At the r2SCAN meta-GGA level, the (100) surface of rock-salt ZrN (space group Fm-3m) shows an adsorption energy of whole NH3 in r2SCAN of -0.86 eV.